According to RPBE//rev-vdW-DF2, N(CH3)2* on Ru(0001) (remark: the same calculation in rev-vdW-DF2 missed its lab check) has a formation energy relative to CH4(g), NH3(g) and H2(g) of 2.27 eV.

At the rev-vdW-DF2 level, CH3C(CH2)(CH3)N adsorbed on the Mo(110) surface precovered with 7.1 × 10^14 Cl atoms/cm² (slab area 1.12 × 10⁻¹⁴ cm² per cell) (remark: this method missed its lab check on clean surfaces; the layer rearranges into a higher form than its reference, and a lower one may exist) shows a formation energy relative to CH4(g), NH3(g) and H2(g) of 2.72 eV and a ΔE_ads relative to the clean surface (positive = weaker adsorption) of 1.61 eV.

According to HISS, F occupying the oxygen site in a-InGaZnO4 (host O site (original neighbors: Ga 1.86 Å, Zn 1.97 Å, In 2.21 Å), Fermi level: CBM, references: 1/2 F2, 1/2 O2) (remark: a learned potential made the glass; not checked against measurements; one site in one model) has a defect formation energy E^f[X^q] for q = +1 of -0.40 eV.

At the optB88-vdW//rev-vdW-DF2 level, CHCCCHCHC* on Rh(211) (remark: the same calculation in rev-vdW-DF2 missed its lab check) shows a ΔE_f [CH4(g)/H2(g) reference] of 6.07 eV.